r2SCAN run on TiBe (No. 63) finished: formation energy per atom = -0.09 eV per atom
HSE06 run on CsTl2Br2Cl (No. 139) finished: theoretical band gap Eg = 3.64 eV
HSE06 run on KNaPdH2 (No. 129) finished: net spin moment = 0.00 μB/atom
PBEsol run on Tl2Ag3InTe4 (Pmn21) finished: theoretical band gap Eg = 0.09 eV
r2SCAN run on LaAsTe (No. 62) finished: theoretical band gap Eg = 0.22 eV
r2SCAN run on BaFe2Ge2 (No. 139) finished: net spin moment = 0.00 μB/atom
DD-r²SCANH with spin-orbit coupling run on Sr2CaF6 (No. 164) finished: theoretical band gap Eg = 12.19 eV
r2SCAN run on Sr2Ge (No. 225) finished: theoretical density = 3.68 g/cm3, energy relative to the most stable decomposition products = 7 meV/atom, crystal binding energy relative to isolated atoms = 3.13 eV per atom